crystal; space group; method; result
YbAgGe; P-62m; optB88-vdW; energy of formation -0.52 eV/atom
C15 HfV2; Fd-3m; RPBE; net moment 0.36 μB/atom